{"formula": "tetragonal LaInAl3", "sg": "I4mm, tetragonal", "xc": "PBEsol", "resistivity times mean free path, ρλ (along c) [10⁻¹⁶ Ω m²]": 11.23}
{"formula": "tetragonal ordered LiMg0.5Zn0.5As", "sg": "P-4m2, tetragonal", "xc": "HSE06", "formation energy [eV per atom]": -0.73}
{"formula": "rhombohedral Na3HgF6", "sg": "R3, rhombohedral", "xc": "BEEF-vdW", "volume [Å³ per atom]": 15.5}
{"formula": "monoclinic HfZrSnS6", "sg": "Cm, monoclinic", "xc": "r2SCAN+rVV10", "mean distance from Zr to its 6 nearest neighbours [Å]": 2.571, "mean distance from Hf to its 6 nearest neighbours [Å]": 2.549}
{"formula": "orthorhombic AgInSn2", "sg": "Pmm2, orthorhombic", "xc": "r2SCAN", "mean Fermi velocity [10⁵ m/s]": 9.556}
{"formula": "orthorhombic Ta5Sn", "sg": "Cmmm, orthorhombic", "xc": "r2SCAN", "resistivity at 300 K [μΩ cm]": 39.2}
{"formula": "monoclinic SnSiC", "sg": "Cm, monoclinic", "case": "on the lattice of GeSiC", "xc": "GAM", "density of states within about 0.2 eV of the Fermi level [states/eV per atom]": 0.225}
{"formula": "hexagonal KCdSb", "sg": "P63/mmc, hexagonal", "xc": "PBEsol", "volume [Å³ per atom]": 33.6}
{"formula": "rhombohedral PbBi2SnO6", "sg": "R3, rhombohedral", "xc": "r2SCAN", "lowest optical phonon at the zone centre (negative if imaginary) [cm⁻¹]": 69.99, "mean electronic relative permittivity": 5.993, "long-wavelength refractive index (mean over directions)": 2.448, "birefringence (extraordinary less ordinary index)": -0.080}
{"formula": "GaSb3Se4Te2", "sg": "R3m", "case": "+1.6% biaxial strain in the (0001) plane", "xc": "BEEF-vdW", "energy relative to the unstrained cell [meV/atom]": 3.375, "mean in-plane stress, positive in tension [GPa]": 1.087}
{"formula": "monoclinic Ti2NbC", "sg": "C2/m, monoclinic", "xc": "r2SCAN", "theoretical band gap [eV]": 0.00}
{"formula": "LuCuSe2", "sg": "R-3m", "xc": "optPBE-vdW", "lowest optical phonon at the zone centre (negative if imaginary) [cm⁻¹]": 49.96}
{"formula": "orthorhombic VNi2", "sg": "Cmcm, orthorhombic", "xc": "LDA", "remark": "doubtful: it includes the strain energy of another functional's geometry", "formation energy [eV per atom]": -0.25}
{"formula": "Pb2Zn4S5Se", "sg": "R3m", "case": "on the lattice of Hg2Zn4S5Se", "xc": "SCAN0", "theoretical smallest direct gap [eV]": 2.318}
{"formula": "tetragonal Pb4Bi2O", "sg": "I4/mmm, tetragonal", "case": "on the lattice of Ca4Bi2O", "xc": "HISS+SOC", "theoretical band gap [eV]": 0.00}
{"formula": "tetragonal ZrCoNiSi2", "sg": "I-4m2, tetragonal", "case": "-1% uniaxial strain along [001]", "xc": "HSE06", "density of states within about 0.2 eV of the Fermi level [states/eV per atom]": 0.242, "spin polarisation near the Fermi level [%]": 16.89, "largest spin moment on one atom [μB]": 1.508, "energy relative to the unstrained cell [meV/atom]": 0.929, "uniaxial stress, positive in tension [GPa]": -2.141}
{"formula": "rhombohedral Ga3Al4N7", "sg": "R3m, rhombohedral", "xc": "PET-MAD-S 1.6+D3(BJ) (machine-learned potential)", "lowest optical phonon at the zone centre (negative if imaginary) [cm⁻¹]": 78.89, "mean lattice thermal conductivity at 300 K [W/(m K)]": 120.7, "lattice thermal conductivity across the c axis at 300 K [W/(m K)]": 146.7, "lattice thermal conductivity along the c axis at 300 K [W/(m K)]": 68.76, "mean lattice thermal conductivity at 300 K with a single isotope of each element [W/(m K)]": 129.9}
{"formula": "RbSnP", "sg": "R3m", "case": "on the lattice of KSnP", "xc": "GW (G0W0@PBE)", "theoretical smallest direct gap [eV]": 1.283}
{"formula": "tetragonal HfIrGa5", "sg": "P4/mmm, tetragonal", "xc": "r2SCAN+SOC", "volume [Å³ per atom]": 16.8}
{"formula": "monoclinic W2OF8", "sg": "C2/m, monoclinic", "case": "+1.2% biaxial strain in the (001) plane", "xc": "r2SCAN+rVV10", "lowest optical phonon at the zone centre (negative if imaginary) [cm⁻¹]": 26.31}
{"formula": "rhombohedral In5Al2As5Bi2", "sg": "R3m, rhombohedral", "xc": "PBEsol", "elastic constant C44 [GPa]": 19.38, "Poisson's ratio (Hill average)": 0.310, "longitudinal speed of sound in a polycrystal [km/s]": 3.736, "transverse speed of sound in a polycrystal [km/s]": 1.961, "elastic Debye temperature [K]": 212.2}
{"formula": "ScZrSnN", "sg": "P63mc", "case": "on the lattice of ScTiSnN", "xc": "MS2", "density of states within about 0.2 eV of the Fermi level [states/eV per atom]": 0.351}
{"formula": "orthorhombic TiSi3O8", "sg": "Pmmm, orthorhombic", "xc": "PBEsol", "lowest optical phonon at the zone centre (negative if imaginary) [cm⁻¹]": 133.0, "mean lattice thermal conductivity at 300 K [W/(m K)]": 27.33, "mean lattice thermal conductivity at 300 K with a single isotope of each element [W/(m K)]": 27.58}
{"formula": "trigonal PdAuPtSn2", "sg": "P3m1, trigonal", "xc": "HSE06", "remark": "without LO-TO splitting", "highest zone-center phonon frequency [cm⁻¹]": 194}
{"formula": "tetragonal W4C3", "sg": "I4/mmm, tetragonal", "xc": "rev-vdW-DF2", "density of states within about 0.2 eV of the Fermi level [states/eV per atom]": 0.397}
{"formula": "AuAs", "sg": "Cmcm", "xc": "r2SCAN", "density of states within about 0.2 eV of the Fermi level [states/eV per atom]": 0.338, "mean Fermi velocity [10⁵ m/s]": 6.766}
{"formula": "rhombohedral ordered GaTe0.5Se0.5", "sg": "R3m, rhombohedral", "xc": "optB88-vdW", "shear modulus (Hill average) [GPa]": 18.80, "Young's modulus (Hill average) [GPa]": 47.33, "elastic constant C11 [GPa]": 79.20, "elastic constant C12 [GPa]": 23.57, "elastic constant C13 [GPa]": 15.84}
{"formula": "cubic LiRh2Sn", "sg": "Fm-3m, cubic", "xc": "RPA@r2SCAN", "formation energy [eV per atom]": -0.59}
{"formula": "cubic Zr4Rh4Bi3Sb", "sg": "P-43m, cubic", "xc": "LDA", "formation energy [eV per atom]": -0.79}
{"formula": "hexagonal CsAlSi", "sg": "P-6m2, hexagonal", "xc": "GAM", "formation energy [eV per atom]": 0.47}
{"formula": "hexagonal Hf2N2Se", "sg": "P63/mmc, hexagonal", "case": "+1.5% biaxial strain in the (0001) plane, other dimensions held", "xc": "r2SCAN", "remark": "without LO-TO splitting", "highest zone-center phonon frequency [cm⁻¹]": 648}
{"formula": "orthorhombic ordered Nb0.5Ta0.5Al", "sg": "Cmmm, orthorhombic", "xc": "SevenNet-0 (machine-learned potential)", "lowest optical phonon at the zone centre (negative if imaginary) [cm⁻¹]": 88.89}